DFT results

Compound; Symmetry; System; Theory; Remark; Principal ¹⁷O hyperfine value (smallest in size) [MHz]; Principal ¹⁷O hyperfine value (middle in size) [MHz]; Principal ¹⁷O hyperfine value (largest in size) [MHz]; Core-polarization part of the isotropic ¹⁷O hyperfine coupling [MHz]
alpha-Al2O3; R-3c; F on O's site next to F on O's site, charge +1, spin 1/2, about C2 symmetry, nucleus: O with 4 Al at 1.86 to 2.03 Å, 1.86 Å from the atom with the most spin, mean of 2 alike; hybrid DFT (HSE06); this charge is never the stable one; -59.9; -60.1; -72.6; 2.07